Calculated properties

compound  symmetry  case  theory  electron affinity (EA) [eV]
trigonal ScCsGeBr6(11-20) surface  P312, trigonal  3.5 Å thick film  r2SCAN  3.55